Computed values

compound	symmetry	system	functional	remark	surface energy per unit area [J/m^2]
Ba2Pd9Sb3	C2/c	(11-1) surface	DFT-r2SCAN	-	0.88
Zn2Zr3O8 (zinc zirconium oxide)	P63mc	(10-12)-oriented surface	DFT-r2SCAN	-	1.18
La3Ir2 intermetallic	R-3	(10-10)-oriented surface	DFT-r2SCAN	-	0.85
(001) GeSe2Y3 surface	Immm	-	r2SCAN+rVV10	-	1.04
W31In intermetallic	Fm-3m	(111)-oriented surface	DFT-r2SCAN	-	3.48
(100) BaInO6SbSr surface	F-43m	-	DFT-r2SCAN	may be polar	1.20
BaAg2SnS4 (barium silver tin sulfide)	I222	(010)-oriented surface	r2SCAN+rVV10	-	0.44
Hf2Ni3Al5	Cmc21	(100) surface, no spin	DFT-r2SCAN	-	2.12